We ran r²SCAN on the tin–tantalum complex (Sn_Hf–Ta_Hf) in m-HfO₂ (total magnetic moment 1 μB for q = -2 and 2 μB for q = -3) (remark: the pair isn't bound at some charges; one charge would lose its carrier to a band; from an extrapolated curve; such values missed their lab check) and found that its ΔE_rel at q = -3, initial geometry q = -2 is 0.64 eV and its Huang–Rhys factor in charge state -3, starting from the geometry of charge state -2 is 14.

When a bilayer of GaSe-type Ga2SSe (S-Ga-Ga-Se from the bottom) on HfS2 sliding from AbC AccA to AbC BaaB stacking (stacking written from the bottom layer up, anion sites capitalized, lattice mismatch fully accommodated by strain) is calculated with optB86b-vdW (remark: not checked against measurements), the lattice constant is 3.648 Å, the change in the electrostatic potential jump, upper minus lower vacuum is -49.2 mV and the switchable out-of-plane polarization P_2D (half the absolute change in dipole per area) is 0.218 pC/m.